Computed values

formula & case & functional & Ir partial atomic charge (Hirshfeld) [e] & Cp ligand charge (Hirshfeld) [e] & Hirshfeld charge on the tetrahydrofuran ligand [e] & Hirshfeld ρ$_{s}$(Ir) & Hirshfeld spin on Cp & Hirshfeld spin population on the tetrahydrofuran ligand \\
\hline
gaseous IrCp(thf)⁺ & doublet, cation of: (cyclopentadienyl)(tetrahydrofuran)iridium & ωB97X-D3(BJ) & 0.23 & 0.36 & 0.41 & 0.76 & 0.20 & 0.04 \\